With RPBE+D3, we obtain for InAuS3 [C2/c] an orientationally averaged effective hole mass (harmonic average) of 1.918 m0.

With r²SCAN+D4, we obtain for BeCd4Zn3Te8 [Pm] an orientationally averaged effective hole mass (harmonic average) of 0.309 m0.

With r2SCAN meta-GGA, we obtain for SnSi6C7 [R3m] (biaxial ε_∥ = +1%, (0001) plane) an orientationally averaged effective hole mass (harmonic average) of 0.611 m0, a strain energy of 3.635 meV atom⁻¹ and a mean in-plane stress σ_∥ (positive = tensile) of 5.264 GPa.

With revPBE, we obtain for InAl2GaS6 [R3] (biaxial ε_∥ = +1.2%, (11-20) plane) an orientationally averaged effective hole mass (harmonic average) of 0.636 m0.

With LDA (VWN), we obtain for Sr3PbF8 [Pm-3m] an orientationally averaged effective hole mass (harmonic average) of 2.538 m0.

With r²SCAN+D3(BJ), we obtain for bismuth oxyiodide (BiOI) [Pnma] an orientationally averaged effective hole mass (harmonic average) of 0.793 m0.

Calculations on SrPbZr2O6 [P4/mmm] with DFT (PBEsol) (remark: doubtful) yield an orientationally averaged effective hole mass (harmonic average) of 1.744 m0.

With DFT (PBEsol), we obtain for Cu2AlGaO4 [Imm2] (biaxial ε_∥ = +1%, (001) plane) (remark: doubtful) an orientationally averaged effective hole mass (harmonic average) of 5.072 m0.

Calculations on InGaZnO4 [R3m] (+1.6% biaxial strain in the (0001) plane) with RPBE (remark: doubtful) yield an orientationally averaged effective hole mass (harmonic average) of 1.874 m0.

With PW91, we obtain for Li2NbTaO6 [R3] an orientationally averaged effective hole mass (harmonic average) of 1.797 m0.

With DFT (PBEsol), we obtain for HfSi2GeO8 [P-1] (at 12 gigapascals) an orientationally averaged effective hole mass (harmonic average) of 1.518 m0.

With r²SCAN+D3(BJ), we obtain for SnSSe [Cm] an orientationally averaged effective hole mass (harmonic average) of 0.452 m0.

Calculations on YLaSi2O7 [C2] (cell parameters taken from YLuSi2O7) with DFT (PBEsol) yield an orientationally averaged effective hole mass (harmonic average) of 1.345 m0.

Calculations on BaSrSnTiO6 [Pmmm] (uniaxially strained by +0.5% along [001]) with DFT (PBEsol) yield an orientationally averaged effective hole mass (harmonic average) of 1.070 m0, a strain energy of 0.225 meV atom⁻¹ and a σ (uniaxial, tension positive) of 1.296 GPa.

Calculations on Ga3AlP3Sb [Pmm2] with r²SCAN+D3(BJ) (remark: doubtful) yield an orientationally averaged effective hole mass (harmonic average) of 0.236 m0.

With PBE+D3, we obtain for lead metagermanate (PbGeO3) [Cmcm] an orientationally averaged effective hole mass (harmonic average) of 1.241 m0.

With PBE+D3(BJ), we obtain for Na3AsSe4 [P-42_1c] an orientationally averaged effective hole mass (harmonic average) of 0.745 m0.

With DFT (PBE), we obtain for K2CaC2O6 [R-3m] (biaxial ε_∥ = -0.5%, (0001) plane) (remark: doubtful) an orientationally averaged effective hole mass (harmonic average) of 2.338 m0.

Calculations on Sc3AlO6 [R3] with mBJ (remark: doubtful) yield an orientationally averaged effective hole mass (harmonic average) of 1.832 m0.

With DFT (PBE), we obtain for titanium orthosilicate (TiSiO4) [F-43m] (remark: doubtful) an orientationally averaged effective hole mass (harmonic average) of 1.669 m0.

With DFT-LDA, we obtain for ScZnInO4 [R3m] (remark: doubtful) an orientationally averaged effective hole mass (harmonic average) of 1.834 m0.

With DFT (PBEsol), we obtain for ZrSi2O6 [C222] (+2.4% biaxial strain in (001), no Poisson relaxation) (remark: doubtful) an orientationally averaged effective hole mass (harmonic average) of 2.513 m0.

With DFT (PBE), we obtain for MgCdZn2O4 [Pm] an orientationally averaged effective hole mass (harmonic average) of 0.537 m0.

Calculations on In3Ga2Al3P8 [Cm] (biaxial ε_∥ = -1.5%, (001) plane) with r2SCAN meta-GGA yield an orientationally averaged effective hole mass (harmonic average) of 0.288 m0, a strain energy of 5.497 meV atom⁻¹ and a mean in-plane stress σ_∥ (positive = tensile) of -2.632 GPa.

With DFT (PBEsol), we obtain for trigonal K3NaSe2O8 (uniaxially strained by -3% along [1-100]) (remark: doubtful) an orientationally averaged effective hole mass (harmonic average) of 3.330 m0.

Calculations on CaSnS3 [R3m] with DFT (PBE) yield an orientationally averaged effective hole mass (harmonic average) of 1.014 m0.

With vdW-DF-C09, we obtain for cubic lead hafnate [Pm-3m] (remark: doubtful) an orientationally averaged effective hole mass (harmonic average) of 1.624 m0.

Calculations on Zn4HfSiO8 [I-4] with DFT (PBEsol) (remark: doubtful) yield an orientationally averaged effective hole mass (harmonic average) of 3.362 m0.

Calculations on Mg2Zn2S3Se [P3m1] (biaxial ε_∥ = +1.6%, (10-10) plane) with BLYP+D3 yield an orientationally averaged effective hole mass (harmonic average) of 0.607 m0, a strain energy of 3.879 meV atom⁻¹ and a mean in-plane stress σ_∥ (positive = tensile) of 1.763 GPa.

Calculations on CuBiS2 [Pnma] (biaxial ε_∥ = +1.2%, (001) plane) with PBEsol+U yield an orientationally averaged effective hole mass (harmonic average) of 1.399 m0.

Calculations on Si3Ge3N8 [Pm] (biaxial ε_∥ = -0.75%, (001) plane) with DFT (PBEsol) (remark: doubtful) yield an orientationally averaged effective hole mass (harmonic average) of 1.463 m0.

With DFT (PBEsol), we obtain for Ca2BiNbO6 [Amm2] (remark: doubtful) an orientationally averaged effective hole mass (harmonic average) of 1.668 m0.